crystal  case  functional  remark  ¹¹⁵In quadrupole coupling C_Q (eQV_zz/h) [MHz]
low-density amorphous structure of InGaZnO4 at 5.24 grams per cubic centimetre  In atom (bonded to 5 O at 2.03 to 2.29 Å), pristine structure from quench run 7  LAK on r2SCAN geometries  such values missed their lab check, which had only other elements; a learned potential made the glass  -129
In-Ga-Zn oxide (amorphous, 4:1:1 metal atomic ratio)  In atom (bonded to 6 O at 2.09 to 2.40 Å), pristine structure from quench run 3  LAK on r2SCAN geometries  such values missed their lab check, which had only other elements; a learned potential made the glass  -119